First-principles data

1. La-substituted Zr site in an a-ZrO₂ stack with TiN(001) electrodes on both sides and 5.2 more O per square nanometre, distance to the outermost electrode plane 2.7 Å, interface 1, neighbours: 1 N, 6 O, sheet density 8.6×10¹³ cm⁻²: DFT (r2SCAN) (remark: one site in one model) number of electrons transferred from the defect to the electrode (Bader) -0.36, shortest bond distance from the La atom, to a neighboring O 2.310 angstrom, net Bader charge of the La atom 2.13 e